First-principles data

Crystal & Space group & Case & Functional & Remark & Result \\
\hline
GeTiO4 & Cmmm & (100) surface, 6.4 Å film & DFT (PBEsol) & - & E_vac − E_CBM 5.18 eV \\
FeSb3 & Im-3 & neutral Fe-on-Sb antisite, 32-atom cell & DFT (PBE) & - & largest atomic shift in the host crystal 0.350 Å \\
orthorhombic NiSi & Pnma & (100) surface plane, 7.8 Å slab & DFT (PBEsol) & doubtful: it includes the strain energy of another functional's geometry & surface energy 2.43 J/m^2 \\
Ga3NP2 & P3m1 & point defect O_N, 1 of 4 replaced & SevenNet-l3i5+D3(BJ) (machine-learned potential) & - & energy of substitution -2.27 eV \\